Computed values

PBEsol ΔSCF on HSE06 geometries gives an O atom (bonded to 1 H at 0.98 Å, 2 Zn at 2.04 to 2.06 Å and 1 In at 2.22 Å; bonded to the added H; 5.1 Å into the amorphous InGaZnO4 from the other interface) at an O vacancy with added 2 H (charge +4; 6.0 Å into the amorphous InGaZnO4 from the interface) in a stack of a-SiO2-coated a-InGaZnO4 (remark: atoms' shifts narrowly missed their lab check; one small model of the interface; includes a wider rearrangement of the stack; an unsure alignment; the passivant doesn't stay bonded at the defect) an O 1s core-level shift (CLS) referenced to the same atom in the defect-free cell of 2.17 eV, a ΔE_B^initial(O 1s) vs. the same atom without the defect of 1.40 eV and a ΔE_B^final(O 1s), screening term only, vs. the same atom without the defect of 0.77 eV.
PBEsol ΔSCF on r2SCAN geometries predicts that lanthanum on the zirconium site complexed with hafnium on the zirconium site in monoclinic zirconium dioxide (charge -1, atom: O with 2 Zr at 1.98 to 2.09 Å and 1 La at 2.26 Å, 2.3 Å from the defect) (remark: such values missed their lab check) has a ΔE_B(O 1s) relative to the same site in the perfect lattice of -0.45 eV and an O 1s binding energy minus its site-averaged value in the defect-free lattice of -0.68 eV.
HSE06 ΔSCF predicts that an O atom (bonded to 3 Hf at 2.06 to 2.22 Å; 2.2 Å from the defect's centre; 2.2 Å into the amorphous HfO2 from the interface) at an O vacancy with added H (charge +1; 1.2 Å into the amorphous HfO2 from the interface) in a stack of a-HfO2-coated a-SiO2 (remark: atoms' shifts narrowly missed their lab check; one small model of the interface) has an O 1s binding energy shift relative to the average inside the defect-free amorphous HfO2 of 0.49 eV.
LAK ΔSCF on r2SCAN geometries predicts that an O atom (of a hydroxyl; neighbours Ga at 1.83 Å (which has 4 O), Ga at 2.03 Å (6 O); H at 0.978 Å; 0.98 Å from the defect) at interstitial H (charge -1; as a hydroxyl; nearest metals Ga at 2.3 Å, Ga at 2.5 Å, Ga at 2.7 Å, Ga at 2.8 Å and Ga at 3.0 Å) in a-Ga2O3 (remark: a learned potential made the glass; metals trap two of the electrons; includes a lasting rearrangement of the glass; without the cell's charged background, about 0.2 eV higher per unit of positive charge) has an O 1s chemical shift in binding energy, referenced to the average of all O sites in the defect-free film of 1.05 eV.
HSE06 ΔSCF on r2SCAN geometries predicts that an O atom (neighbours Zn at 1.91 Å (which has 4 O), Zn at 1.93 Å (4 O), In at 2.06 Å (5 O)) in non-crystalline In–Ga–Zn oxide with [In]:[Ga]:[Zn] = 1:1:2 (defect-free, quenched sample 7) (remark: not checked against measurements; a learned potential made the glass) has an O 1s chemical shift in binding energy, referenced to the average of all O sites in the defect-free film of -0.41 eV.
HSE06 ΔSCF predicts that an O atom (bonded to 1 Si at 1.61 Å and 1 Al at 1.75 Å with an angle of 118°; 2.4 Å from the defect's centre; 0.4 Å into the amorphous SiO2 from the interface) at an O vacancy with added H (charge -1; 1.4 Å into the amorphous Al2O3 from the interface) in a stack of a-Al2O3-coated a-SiO2 (remark: atoms' shifts narrowly missed their lab check; one small model of the interface; includes a wider rearrangement of the stack; includes this model's interface dipole) has an O 1s binding energy shift relative to the average inside the defect-free amorphous Al2O3 of -0.21 eV.
PBEsol ΔSCF on HSE06 geometries predicts that an O atom (bonded to 3 Si at 1.77 to 1.82 Å; 4.4 Å from the defect's centre; at the Si/SiO2 interface at the channel's lower face) at an O vacancy (charge +2; 2.3 Å into the amorphous SiO2 from the SiO2/Hf0.5Zr0.5O2 interface nearest the channel's lower face) in a stack of Hf0.5Zr0.5O2/SiO2 on a (001)-oriented silicon substrate (remark: atoms' shifts narrowly missed their lab check; one small model of the interface; includes a wider rearrangement of the stack; atoms move off their sites) has an O 1s binding energy shift with respect to the average peak position within the amorphous SiO2 on top of the channel without the defect of 0.78 eV, an O 1s initial-state shift relative to the mean line in the amorphous SiO2 atop the channel, without the defect of 1.92 eV and a screening contribution to the O 1s CLS vs. the mean line in defect-free amorphous SiO2 on the upper face of the channel of -1.14 eV.
LAK ΔSCF on r2SCAN geometries gives an O atom (neighbours Ga at 1.79 Å (which has 4 O), Ga at 1.95 Å (5 O), Zn at 1.97 Å (4 O)) in non-crystalline In–Ga–Zn oxide with [In]:[Ga]:[Zn] = 1:4:1 (defect-free, quenched sample 6) (remark: not checked against measurements; a learned potential made the glass) an O 1s chemical shift in binding energy, referenced to the average of all O sites in the defect-free film of -0.33 eV.
HSE06 ΔSCF on r2SCAN geometries gives an O atom (neighbours Ga at 1.86 Å (which has 5 O), Ga at 1.87 Å (4 O), Ga at 1.94 Å (4 O)) in gallium zinc oxide (amorphous, 2 Ga per 1 Zn) (defect-free, quenched sample 3) (remark: not checked against measurements; a learned potential made the glass) an O 1s chemical shift in binding energy, referenced to the average of all O sites in the defect-free film of 0.46 eV.
HSE06 ΔSCF on r2SCAN geometries gives an O atom (of a hydroxyl; neighbours Ga at 1.96 Å (which has 5 O), Ga at 1.97 Å (5 O); H at 1.005 Å; 1.01 Å from the defect) at interstitial H (charge +1; as a hydroxyl; nearest metals Ga at 2.3 Å, Ga at 2.4 Å, Ga at 2.5 Å, Ga at 2.6 Å and Ga at 3.4 Å) in amorphous Ga-Zn oxide (Ga:Zn = 5:1) (remark: a learned potential made the glass; includes a lasting rearrangement of the glass; without the cell's charged background, about 0.2 eV higher per unit of positive charge) an O 1s chemical shift in binding energy, referenced to the average of all O sites in the defect-free film of 0.96 eV.
r2SCAN ΔSCF predicts that an O atom (of a hydroxyl; neighbours Ga at 1.96 Å (which has 5 O), Ga at 2.22 Å (5 O), In at 2.29 Å (4 O); H at 0.972 Å; 0.97 Å from the defect) at interstitial H (charge -1; as a hydroxyl; nearest metals Ga at 2.5 Å, Ga at 2.5 Å, Ga at 2.8 Å, In at 2.8 Å and In at 3.0 Å) in non-crystalline In–Ga–Zn oxide with [In]:[Ga]:[Zn] = 1:2:1 (remark: a learned potential made the glass; it may ionize in a larger cell; metals trap two of the electrons, and in HSE06 such forms are almost never as stable as charge +1; includes a lasting rearrangement of the glass; without the cell's charged background, about 0.2 eV higher per unit of positive charge) has an O 1s chemical shift in binding energy, referenced to the average of all O sites in the defect-free film of 1.63 eV.
LAK ΔSCF on r2SCAN geometries gives an O atom (of a hydroxyl; neighbours Zn at 2.01 Å (which has 4 O), In at 2.08 Å (5 O), Zn at 2.30 Å (5 O); H at 1.000 Å; 1.0 Å from the defect) at interstitial H (charge -1; as a hydroxyl; nearest metals Zn at 2.5 Å, Zn at 2.6 Å, In at 2.7 Å, In at 2.7 Å and In at 2.8 Å) in indium zinc oxide (amorphous, 5 In per 1 Zn) (remark: a learned potential made the glass; it may ionize in a larger cell; metals trap two of the electrons, and in HSE06 such forms are almost never as stable as charge +1; without the cell's charged background, about 0.2 eV higher per unit of positive charge) an O 1s chemical shift in binding energy, referenced to the average of all O sites in the defect-free film of 0.49 eV.
LAK ΔSCF on r2SCAN geometries predicts that an O atom (neighbours Ga at 1.84 Å (which has 4 O), Zn at 1.99 Å (4 O), Zn at 2.04 Å (4 O); 1.84 Å from the defect) at an O vacancy with one H 4.0 Å away (charge +1; as H on metal; the missing O was bonded to 1 In and 2 Zn; the metals nearest to the vacant site are Zn at 1.8 Å, In at 2.2 Å, Zn at 2.3 Å, In at 2.8 Å and Ga at 3.1 Å) in amorphous InGaZnO4 (cooled at 270 K/ps) (remark: not checked against measurements; a learned potential made the glass; includes a lasting rearrangement of the glass; without the cell's charged background, about 0.2 eV higher per unit of positive charge) has an O 1s chemical shift in binding energy, referenced to the average of all O sites in the defect-free film of 0.04 eV.
PBEsol ΔSCF on r2SCAN geometries predicts that an O atom (bonded to 3 Zr at 2.00 to 2.25 Å; 1.9 Å from the defect's centre; 5.3 Å into the amorphous ZrO2 from the electrode's outer plane) at an O vacancy (4.1 Å into the amorphous ZrO2 from the electrode's outer plane) in a stack of amorphous ZrO2 between TiN(001) electrodes with 5.2 more O per nm² (remark: atoms' shifts narrowly missed their lab check; one small model of the interface; includes a wider rearrangement of the stack; atoms move off their sites; a lower structure may be missing) has an O 1s core-level shift (CLS) referenced to the same atom in the defect-free cell of 0.37 eV, a ΔE_B^initial(O 1s) vs. the same atom without the defect of 0.43 eV and a ΔE_B^final(O 1s), screening term only, vs. the same atom without the defect of -0.06 eV.
HSE06 ΔSCF on r2SCAN geometries predicts that an O atom (neighbours Zn at 1.86 Å (which has 4 O), Zn at 1.91 Å (5 O), In at 2.04 Å (5 O); H at 2.17 Å; 2.16 Å from the defect) at an O vacancy with one H 2.5 Å away (charge -1; as H on metal; the missing O was bonded to 1 In and 3 Zn; the metals nearest to the vacant site are Zn at 1.5 Å, Zn at 1.7 Å, In at 2.1 Å, Zn at 2.1 Å and Zn at 3.1 Å) in indium zinc oxide (amorphous, 1 In per 3 Zn) (remark: not checked against measurements; a learned potential made the glass; it may ionize in a larger cell; metals trap two of the electrons, and in HSE06 such forms are almost never as stable as charge +1; without the cell's charged background, about 0.2 eV higher per unit of positive charge) has an O 1s chemical shift in binding energy, referenced to the average of all O sites in the defect-free film of -0.74 eV.
PBEsol ΔSCF on r2SCAN+rVV10 geometries predicts that an O atom (bonded to H and C) of intact adsorbed phenol on Si(100)-p(2×2) (clean, buckled dimers) (coverage 0.85 per nm²) (remark: not checked against measurements) has a core-level O 1s binding-energy shift (relative to O bonded to H and C in gaseous phenol) of -1.08 eV.